When AuSnTeSe [R3m] is calculated with PBE+D3(BJ), the computed band-gap energy is 0.00 eV.
We ran MACE-MPA-0 (machine-learned potential) on CoPt<sub>2</sub>NiSi<sub>4</sub> [Pm, No. 6] and found that its V/N is 13.6 A^3/atom.
We ran PBE on TiMoN [I-4m2, No. 119] and found that its E<sub>form</sub> is -0.82 eV atom⁻¹.
We ran LDA on ZnSnS<sub>2</sub> [P4mm, No. 99] and found that its average Fermi velocity is 4.725 10⁵ m/s, its stiffness matrix element C11 is -13.42 GPa, its stiffness matrix element C12 is 224.8 GPa, its stiffness matrix element C13 is 16.01 GPa, its stiffness matrix element C33 is 28.96 GPa and its stiffness matrix element C44 is 2.03 GPa.